Computed values

DFT-r2SCAN run on interstitial O at the 104° (2 -3 5)/(-1 0 -1) asymmetric grain boundary in MnP-type NiSi, site ranked 141 of 156 from the most stable by a learned potential, 0.79 solute atoms per nm² (remark: not checked against measurements; may depend on the cell's size) finished: segregation energy relative to the most stable site in bulk NiSi (negative if bound) = -0.09 eV